First-principles data

Crystal  Space group  System  Method  Remark  Result
non-crystalline Al2O3 carrying 7.2 OH per nm² of surface  -  surface O atom (bonded to H and 2 Al; donating an H bond to O; 2.5 Å below the adsorbate-free surface's top heavy atom) beside intact adsorbed BF3, at a coverage of 0.90/nm²  HSE06 ΔSCF on r2SCAN+rVV10 geometries  its lab check passed, but had no case like this; one small patch, and a learned potential made the glass; the surface is metastable, as it has a lower form; a bond of the surface opens  O 1s binding energy (referenced to the vacuum level of the adsorbate-free surface, calibrated to one measured line) 538.14 eV; O 1s chemical shift referenced to the substrate's own O 1s line 2.15 eV
gaseous MoBr2(CO)3  -  name: dibromotricarbonylmolybdenum  binary-encounter-Bethe (BEB) theory on Hartree-Fock orbitals with an ωB97M-V threshold  not checked against measurements; Hartree-Fock's electronic state may differ from DFT's; a ground state's spin is unsure  peak total electron-impact ionisation cross-section 19.2 Å²; position of the maximum in the electron ionisation cross-section 78 eV
monoclinic hafnium(IV) oxide  -  interstitial Ag (Ag_{i}), spin magnetic moments of 0 and 1 μB in charge states +1 and 0, respectively  DFT (r2SCAN)  one charge is never the lowest (negative U); such energies were too low in their lab check  Franck-Condon photoionization energy for electron release from charge 0 1.44 eV
a regular Zn-O bond near the interface of amorphous SiO2 on amorphous InGaZnO4  -  0.6 Å into the amorphous SiO2 from interface 1, total charge 0, reaction: Zn-O + HF → Zn-F + H-O  r2SCAN+rVV10  one path at one site in one model; not checked against measurements  energy barrier from the initial state to the transition state 1.12 eV; barrier height for the reverse reaction 0.09 eV; reaction energy 1.02 eV
gaseous Ga(SMe)3  -  -  PBE0-D3(BJ)  -  dipole moment μ 0.00 D; E_HOMO -6.91 eV; computed HOMO-LUMO energy gap 6.18 eV; zero-point vibrational energy 309.1 kJ/mol; S°(298 K) 464 J/(mol K); harmonic wavenumber of the most intense infrared absorption 438 cm⁻¹
wurtzite AlN doped with 27.1% Sc on the cation sites  -  (0001) epitaxial film, -1% biaxial strain, alloy modeled by one Al35Sc13N48 SQS  DFT (PBEsol)  not checked against measurements  unit-cell parameter a 3.202 angstrom; cell parameter c 5.054 angstrom
dimethylaluminium chloride adsorbed on adsorbate-free MgO(100)  -  coverage 0.71 × 10¹⁴ cm⁻², molecular state  r2SCAN+rVV10  -  total Bader charge summed over the adsorbate atoms, net of nuclear charge -0.06 e; adsorption-induced change in vacuum level, ΔE_vac 0.70 eV
Ir(111), with a quarter layer of O in fcc hollows (2×2)  -  surface Ir atom (bonded to O and 9 Ir, and to C of the adsorbate; 1.1 Å below the adsorbate-free surface's top heavy atom; one of 2 alike) beside intact adsorbed CH2, coverage 0.98 per nm²  r2SCAN ΔSCF on r2SCAN+rVV10 geometries  partly dissociated, with a bond stretched by over 18%; at best metastable, as a reacted form is lower  Fermi-referenced Ir 4f7/2 XPS binding energy calibrated to a single measured peak 60.99 eV; Ir 4f7/2 chemical shift referenced to the substrate's own Ir 4f7/2 line 0.18 eV; ΔBE_initial(Ir 4f7/2) vs. substrate peak 0.05 eV; final-state (screening) contribution to the Ir 4f7/2 binding energy shift from the substrate line 0.13 eV
LaCl3(10-10) facet  -  reaction La(TMEDA)* + 3 Cl* → La vacancy + LaCl3(TMEDA)(g) (TMEDA = tetramethylethylenediamine) at a top La atom (originally bonded to 8 Cl), 1.96 nm² surface cell  ωB97M-V//r2SCAN+rVV10  not checked against measurements; a state may be metastable  E_des of the etch product 4.44 eV
Cl atom elimination from TaFCl2 upon gas-phase electron capture to leave the TaFCl⁻ anion  -  -  r2SCAN-D4//ωB97X-D3(BJ)  not checked against measurements; a ground state's spin is unsure  thermochemical threshold at 0 K 3.82 eV
the aqueous cleavage of the Ti-N bond of Ti(NH2)3-NHTi(NH2)3 (a cluster model of a nitrogen-rich nitride of Ti) by F⁻  -  3 further explicit waters, etchant at 1 mol/L, a path on which the metal first binds the new group  ωB97M-V/C-PCM//B3LYP-D4  this method missed its lab check; includes the metal's uptake of water; the metal may hold too few waters; forms with a further bridge, which can be much lower, were left out  Gibbs free energy of the reactant complex relative to the separated reactants at 25 °C -220.4 kJ/mol; Gibbs free energy of the first transition state (Ti-F bond formation) relative to the separated reactants at 25 °C -207.6 kJ/mol; ΔG of the intermediate vs. separated reactants (bond intact, new ligand other than H2O on the metal, 25 °C) -262.1 kJ/mol; G_rel of the product complex (25 °C, reference: infinitely separated reactants) -251.3 kJ/mol
O2 molecule at an interstitial site in amorphous InGaZnO with an In:Ga:Zn ratio of 3:1:1  -  charge -2, as a peroxide ion, with O bonded to In at 2.22 Å, In at 2.38 Å, and O bonded to In at 2.17 Å, In at 2.23 Å, In at 2.27 Å  DFT (r2SCAN)  a learned potential made the glass  length of the O-O bond 1.506 angstrom; highest defect-mode frequency in the harmonic, fixed-host approximation 845 cm⁻¹; mean Bader atomic charge Q_B of the specified O atoms -0.71 e
cubic elemental iron (Fe)  Im-3m  Mn solute substituting for Fe at the edge dislocation with Burgers vector 1/2⟨111⟩, b = 1/2⟨111⟩, line direction ⟨112⟩, slip plane (110), defect spacing of 7.0 Å along the line  RPBE  functionals differ widely in iron  local magnetic moment of Mn at the dislocation core (Hirshfeld partitioning) 3.31 μ_B
the gas-phase dissociative electron attachment e⁻ + CF3OCHF2 → CHF2OCF2⁻ + F  -  parent molecule: difluoromethyl trifluoromethyl ether  B2GP-PLYP-D3(BJ)//ωB97X-D3(BJ)  not checked against measurements  thermochemical threshold at 0 K 3.30 eV
cubic ruthenium monoaluminide (RuAl)  Pm-3m  O diffusing interstitially  DFT (r2SCAN)  not checked against measurements  E_m (3D diffusion, without ZPE) 1.75 eV; zero-point-corrected energy barrier to three-dimensional migration 1.73 eV
an isolated pair of neutral Li and In atoms  -  lowest electronic state found, relative to the separate atoms  scalar-relativistic Hartree-Fock  not checked against measurements  interatomic potential energy U(r) at r = 0.35 Å 864.8 eV; interatomic potential energy U(r) at r = 0.4 Å 611.1 eV; interatomic potential energy U(r) at r = 0.45 Å 445.5 eV; interatomic potential energy U(r) at r = 0.5 Å 334.7 eV; interatomic potential energy U(r) at r = 0.6 Å 202.5 eV; interatomic potential energy U(r) at r = 0.7 Å 128.1 eV